According to DFT (PBEsol), In3SbTe2 [C2/m] has a D(E) averaged from about 0.4 eV below to about 0.4 eV above EF of 0.328 states/eV per atom.